First-principles data

At the r2SCAN meta-GGA level, a (0001)-oriented surface of CsK₂Sc(PO₄)₂ (P3̄m1, No. 164) shows an E_vac − E_VBM of 5.29 eV. According to r2SCAN meta-GGA, TiNbAlC (P-3m1) has an enthalpy of formation of -0.70 eV atom⁻¹. At the r2SCAN meta-GGA level, ordered Cd₀.₅Zn₀.₅Te (I4̄2d, No. 122) shows a density of 5.67 g/cm3, an energy above the convex hull of competing phases of 5 meV per atom and a cohesive energy Ec of 2.33 eV atom⁻¹. According to r2SCAN meta-GGA, GaS (R-3m) has an optical dielectric constant calculated with r2SCAN of 5.85. In experiments on GaS (hexagonal, P63/mmc), the electronic permittivity is 5.3 (along c). At the phonons alone in r²SCAN, at 300 K level, Nb₃Cu (P4/nmm, No. 129) shows an electron mean free path λ (300 K) of 3.9 nm and a resistivity due to electron-phonon scattering at 300 K of 25.19 μΩ·cm. According to HSE06 hybrid DFT, CdBe₂Se₃ (Fdd2, No. 43) has a computed band-gap energy of 3.39 eV. At the r2SCAN meta-GGA level, rock-salt TiN (Fm-3m) shows a shear modulus of 202.3 GPa and a modulus of elasticity of 495 GPa. As measured, it has a shear modulus of 173 GPa (Brillouin scattering) and a Young's modulus of 450 GPa (298 K). At the r2SCAN meta-GGA level, Zr₂₃S₃₂ (P1, No. 1) shows a magnetization M of 0.00 μB per atom. At the DFT (PBEsol) level, YPt2Sn (P63/mmc) (wavelength: 555, thickness: 200) shows a CIELAB b* of 3, a C* of 9, a solar absorptance αs (flat surface) of 44 %, a visible light transmission (VLT) at 200 nm film thickness of 0.00 %, a width of the hyperbolic energy window of 0.00 eV and a 555 nm reflectivity contrast between light polarizations of 2 points. According to r²SCAN+rVV10, Hf5Te4 (I4/m) has an enthalpy of formation of -0.75 eV atom⁻¹. At the r2SCAN meta-GGA level, SrMg2Pd (Cmcm) shows a current spin polarization P (majority minus minority) of 0.00 %, a smallest principal value of the plasma frequency tensor of 3.17 eV, a largest principal plasma frequency of 5.50 eV, a bulk resistivity times mean free path, ρ0λ of 16.8 10⁻¹⁶ Ω m², a resistivity × electron MFP, best axis of 12.1 10⁻¹⁶ Ω m² and a product of bulk resistivity and mean free path along the least favourable axis of 29.4 10⁻¹⁶ Ω m². At the r2SCAN meta-GGA level, GeSeS (I2₁2₁2₁, No. 24) shows an enthalpy of formation of -0.35 eV atom⁻¹.